DFT results

ωB97M-V/SMD//B3LYP-D4 with no outer waters run on [Pb(C5H7O2)(H2O)3]+ in aqueous media, roughly square pyramidal, singlet, ligand bound by 2 carbonyl O; ligand, in any protonation state: acetylacetonate finished: lowest Wiberg bond order from Pb to the ligand's carbonyl O = 0.34, highest Wiberg bond order from Pb to the ligand's carbonyl O = 0.35, lowest Wiberg bond order from Pb to water = 0.13, highest Wiberg bond order from Pb to water = 0.20